| Compound | System | Theory | Remark | ¹⁷O quadrupole coupling constant (C_Q) [MHz] | Electric-field-gradient (EFG) asymmetry η |
|---|---|---|---|---|---|
| a-InGaZnO$_{4}$ obtained at a quenching rate of 270 K ps⁻¹ | O atom (bonded to 4 Zn; 3.09 Å from the defect) at an O vacancy holding one H (charge +1; as H on metal; the missing O was bonded to 1 In and 2 Zn; nearest metals Zn at 1.8 Å, In at 2.2 Å, Zn at 2.3 Å, In at 2.8 Å and Ga at 3.1 Å) | r2SCAN | such values missed their lab check; a learned potential made the glass; includes a lasting rearrangement of the glass | 4.04 | 0.46 |